First-principles data

We ran GGA-PBEsol on a B_C center in Nb₂CSn MAX phase (P6₃/mmc, hexagonal) (1 out of 8) and found that its average DOS within approximately ±0.4 eV of the Fermi level is 0.486 states/eV per atom. We ran DFT-LDA on a Sb_Ge center (next to 4 Ge) in trigonal Ge₃C (P3m1, trigonal) (1 out of 27) and found that its average DOS within approximately ±0.4 eV of the Fermi level is 0.240 states/eV per atom. We ran GGA-PBEsol on orthorhombic Mo₃FeCo₂B₃ (Amm2, orthorhombic) and found that its average DOS within approximately ±0.4 eV of the Fermi level is 0.754 states/eV per atom, its degree of spin polarisation around E_F is -1.38 %, its largest single-site spin moment (m_max) is 1.259 Bohr magnetons and its MoFeB–MoCoB mixing energy (P6̄2m endmembers as reference) is -2.038 meV atom⁻¹. We ran RPBE on HfZrW4 (F-43m) and found that its average DOS within approximately ±0.4 eV of the Fermi level is 0.466 states/eV per atom. We ran r²SCAN on a Sn_In center (site 6 of 6) in trigonal In₆N₅P (P3m1, trigonal) (with 16.7% tin) and found that its average DOS within approximately ±0.4 eV of the Fermi level is 0.141 states/eV per atom. We ran WC on a Ga_Cu center (next to 4 Al, 4 Cu and 4 Pd) in tetragonal FePd₃Cu₃Al (P4̄m2, tetragonal) (with 8.33% gallium) and found that its average DOS within approximately ±0.4 eV of the Fermi level is 0.610 states/eV per atom, its degree of spin polarisation around E_F is -53.83 %, its total magnetic moment per cell is 14.2 Bohr magnetons and its largest single-site spin moment (m_max) is 3.228 Bohr magnetons. We ran optB88-vdW on orthorhombic TiTaO₄ (Cmmm, orthorhombic) and found that its average DOS within approximately ±0.4 eV of the Fermi level is 0.494 states/eV per atom, its degree of spin polarisation around E_F is 40.84 % and its largest single-site spin moment (m_max) is 0.447 Bohr magnetons. When tetragonal In₂SbBi (P4mm, tetragonal) is calculated with PBE+D3(BJ), the average DOS within approximately ±0.4 eV of the Fermi level is 0.301 states/eV per atom. When an As_Ge center in MnP-type NiGe (1 out of 16) is calculated with DFT-LDA, the average DOS within approximately ±0.4 eV of the Fermi level is 0.370 states/eV per atom. When an Y_Hf center in trigonal HfTaS₃Se (P3m1, trigonal) (1 out of 4) is calculated with optB88-vdW, the average DOS within approximately ±0.4 eV of the Fermi level is 0.349 states/eV per atom. When Te substituting for S (next to 3 Nb) in NbSnS4 (P-3m1) (1 in 16) is calculated with LAK, the average DOS within approximately ±0.4 eV of the Fermi level is 0.293 states/eV per atom. When a neutral V_Sn center in tetragonal ZrSnTe (P4/nmm, tetragonal) (supercell size: 24 atoms) is calculated with revPBE (remark: doubtful), the average DOS within approximately ±0.4 eV of the Fermi level is 0.360 states/eV per atom. We ran LAK on a neutral V_Sn center in Hf₂CSn MAX phase (supercell size: 32 atoms) (remark: doubtful) and found that its average DOS within approximately ±0.4 eV of the Fermi level is 0.389 states/eV per atom. When the (112̄0) surface of hexagonal CoSe (P6₃/mmc, hexagonal) (film 3.5 angstroms in thickness) is calculated with GGA-PBEsol, the average DOS within approximately ±0.4 eV of the Fermi level is 0.752 states/eV per atom. When Zn substituting for In in InBSb2 (P-4m2) (12.5% Zn) is calculated with GGA-PBEsol, the average DOS within approximately ±0.4 eV of the Fermi level is 0.190 states/eV per atom. We ran vdW-DF on a Mn_Fe center in tetragonal LiFeP (P4/nmm, tetragonal) (1 out of 8) and found that its average DOS within approximately ±0.4 eV of the Fermi level is 0.529 states/eV per atom, its degree of spin polarisation around E_F is -13.38 %, its total magnetic moment per cell is 1.752 Bohr magnetons and its largest single-site spin moment (m_max) is 1.365 Bohr magnetons.